| Compound | Functional | Volume [Å³/atom] |
|---|---|---|
| AlNZr2 MAX phase | r²SCAN | 16 |